Computed values

* amorphous indium zinc oxide with an atomic In:Zn ratio of 5:1, In atom (bonded to 6 O at 2.06 to 2.30 Å), defect-free, melt-quenched sample 6: r2SCAN with semicore states (remark: such values missed their lab check, which had only other elements; a learned potential made the glass) ¹¹⁵In NMR quadrupolar coupling parameter C_Q -155 MHz
* a-InGaZnO (In:Ga:Zn = 4:1:1), In atom (bonded to 7 O at 2.10 to 2.62 Å), defect-free, melt-quenched sample 6: LAK on r2SCAN geometries (remark: such values missed their lab check, which had only other elements; a learned potential made the glass) ¹¹⁵In NMR quadrupolar coupling parameter C_Q 181 MHz